DFT-HSE06 predicts that BaMgN2H2 in I4/mcm has a calculated Eg of 2.9 eV.
r2SCAN with independent particles and HSE06's gap, at 589 nm gives GdOF in R-3m (gap: HSE06, wavelength: 589, thickness: 500) a sub-direct-gap refractive index n(589 nm) of 1.84 and a Δn at 589 nm (for hν < direct Eg) of 0.025.
r2SCAN+U predicts that FeVMoO7 in R-3 has a ΔEf of -2.0 eV per atom.
DFT-r2SCAN predicts that Mg2Zr7Pt in P4/mmm has a ΔEf of -0.2 eV per atom.
DFT-r2SCAN gives KInO2 in I-42d an average volume per atom of 18 Å³/atom.
G0W0 from r2SCAN gives LaSF in P4/nmm a minimum direct G0W0 band gap (r2SCAN starting point) of 3.06 eV and an energy difference between the lowest direct and fundamental quasiparticle gaps (G₀W₀, r²SCAN starting point) of 0.00 eV. Experiment gives LaSF (P4/nmm) an optical gap of 3.0 eV (tetragonal, PbFCl type, diffuse reflectance).
DFT-r2SCAN gives K3MnS4 in I-43m an average volume per atom of 28 Å³/atom.
DFT-r2SCAN gives ZrAuAl in P63/mmc a modulus of rigidity of 68 GPa and a Young's modulus of 174 GPa.